Calculated properties

Q: What does harmonic transition-state theory on RPBE//rev-vdW-DF2 give for the reaction RuO(cod)* → RuO* + cod* on Ru(0001) (cod: 1,5-cyclooctadiene) (remark: the saddle has no imaginary mode on a rigid slab; DFT didn't follow the whole path)?
A: The base-10 logarithm of the forward reaction rate constant in s⁻¹ at 200 °C is -7.5, the base-10 logarithm of the forward reaction rate constant in s⁻¹ at 300 °C is -4.1, the base-10 logarithm of the forward reaction rate constant in s⁻¹ at 400 °C is -1.8 and the log10 of the site-normalized backward rate constant in s⁻¹ at unit coverages, 300 °C is 0.9.

Task: estimate the harmonic transition-state theory on optB88-vdW//rev-vdW-DF2 result for decomposition of adsorbed CHCHC to adsorbed CHC and adsorbed CH on the Mo(110) surface (remark: the same calculation in rev-vdW-DF2 missed its lab check on barriers).
Answer: base-10 logarithm of the forward reaction rate constant in s⁻¹ at 200 °C 9.1, base-10 logarithm of the forward reaction rate constant in s⁻¹ at 300 °C 9.7, base-10 logarithm of the forward reaction rate constant in s⁻¹ at 400 °C 10.2 and log10 of the site-normalized backward rate constant in s⁻¹ at unit coverages, 300 °C 1.1